Task: estimate the r2SCAN+rVV10 result for a Si dangling bond (backed by two Si and one Ge, a centre of the Pb family) near the interface of SiO2 on strained Si0.5Ge0.5(001), lattice-matched in-plane to Si (0.9 Å into the Si0.5Ge0.5 from interface 1, total charge 0, reaction: Si• + HF → Si-F + H) (remark: one path at one site in one model; the released atom ends up bonded, not free; an end point may not be fully relaxed; not checked against measurements).
Answer: energy of the initial state relative to the neutral dangling bond alone and HF in the gas -0.46 eV

Q: What does DFT (r2SCAN) give for a Si dangling bond (backed by two Si and one O) near the interface of HfO2/SiO2 on Si(001) (model 2) (0.5 Å into the Si from interface 1, the upper (001) face of Si against SiO2, total charge 0, reaction: Si• + HF → Si-F + H) (remark: one path at one site in one model; the released atom ends up bonded, not free; the reactants have a lower arrangement; not checked against measurements)?
A: The energy of the initial state relative to the neutral dangling bond alone and HF in the gas is -0.30 eV.

Task: estimate the LC-ωPBE result for a Si dangling bond (backed by three Si, a centre of the Pb family) near the interface of SiO2 on strained Si0.75Ge0.25(110), lattice-matched in-plane to Si (0.7 Å into the Si0.75Ge0.25 from interface 2, total charge 0, reaction: Si• + HF → Si-F + H) (remark: one path at one site in one model; the released atom ends up bonded, not free; not checked against measurements).
Answer: energy of the initial state relative to the neutral dangling bond alone and HF in the gas 0.46 eV, energy of the transition state relative to the neutral dangling bond alone and HF in the gas 1.62 eV and energy of the final state relative to the neutral dangling bond alone and HF in the gas 0.38 eV